DFT results

amorphous InGaZnO4, In atom (with a share of the trapped electrons; neighbours O at 2.07, 2.18 and 2.38 Å; nearest metal Ga at 2.81 Å; 4.03 Å from the defect) at an O vacancy holding one H (charge -1; as H on metal; the missing O was bonded to 3 In and 1 Zn; nearest metals In at 2.1 Å, Zn at 2.3 Å, In at 2.5 Å, In at 2.8 Å and Ga at 3.0 Å) by HSE06 on r²SCAN geometries (remark: such values missed their lab check, which had only other elements; a learned potential made the glass; it may ionize in a larger cell; metals trap two of the electrons, and in HSE06 such forms are almost never as stable as charge +1; includes a lasting rearrangement of the glass) => quadrupole coupling C_Q of ¹¹⁵In -461 MHz, field-gradient asymmetry η 0.45
wurtzite gallium nitride (No. 186), substitutional manganese on the gallium site, charge 0, spin 2, about C3v symmetry, nucleus: Mn with 4 N at 1.91 to 2.01 Å, part of the defect and with the most spin by HSE06 (remark: transition-metal guests' couplings missed their lab check; the orbital term is left out, and may be large) => isotropic ⁵⁵Mn hyperfine coupling a -100 MHz, axial ⁵⁵Mn hyperfine coupling b (A∥ = a + 2b) -31.0 MHz
an isolated pair of neutral Cr and Ba atoms, lowest electronic state found, classical scattering by the repulsive part of the potential, Cr striking Ba at rest, by laboratory energy by scalar-relativistic r²SCAN (remark: not checked against measurements) => nuclear stopping cross section (at 138 eV) 244 eV Å², nuclear stopping cross section (at 414 eV) 458 eV Å², nuclear stopping cross section (at 1379 eV) 819 eV Å², nuclear stopping cross section (at 4136 eV) 1290 eV Å²
zb-AlN:Y with Y on 8.33% of cation sites, fully relaxed Al44Y4N48 supercell, one special quasi-random structure by LDA (remark: not checked against measurements) => lattice constant a 4.411 Å
TiN(111) with a complete O monolayer at the would-be N positions and 1/3 ML of H bound to O, surface O atom (bonded to 3 Ti, and to Hf of the adsorbate; 0.1 Å above the adsorbate-free surface's top heavy atom) beside intact adsorbed HfCl4, θ = 1.08 nm⁻² by PBEsol ΔSCF on r²SCAN+rVV10 geometries (remark: its lab check passed, but had no case like this; an idealized termination) => core-level O 1s binding energy (from the Fermi level, calibrated to one measured line) 531.46 eV
clean Si(001)-2×1 with rebonded SB steps, reaction GeCl2(g) → GeCl2* (addition to dangling bonds; the Ge atom bridges the two sites) at two neighbouring rebonded atoms at a step's foot (bare Si and bare Si), 4.73 nm² cell by rev-vdW-DF2//r²SCAN+rVV10 (remark: not checked against measurements; a structure isn't fully relaxed; its electronic state is in doubt; the steps were kept buckled, though a level form with spins is lower in some methods) => reaction energy (from the separated reactants to the product) -1.99 eV
reaction TeH(CF3)(g) + e⁻ → Te(CF3)⁻(g) + H(g) by ωB97M-V//ωB97X-D3(BJ) (remark: not checked against measurements) => thermochemical threshold energy at 0 K 0.11 eV
wurtzite GaN with Mg on 12.5% of the cation sites and Ge on 12.5% of the cation sites, stress-free, one quasi-random Ga36Mg6Ge6N48 cell, single domain by PBEsol (remark: not checked against measurements) => elastic constant C11 316 GPa, elastic constant C12 120 GPa, elastic constant C13 90 GPa, elastic constant C33 338 GPa, elastic constant C44 85 GPa